DFT results

Q: What does band alignment in G0W0 (on r²SCAN's bands) give for the (0001) facet of BaTa2O6 in P-31m, No. 162 (remark: about 2.6 eV more on a face of like energy)?
A: The G0W0 ionization potential of the most stable surface is 5.85 eV and the G0W0 electron affinity of the most stable surface is -0.79 eV.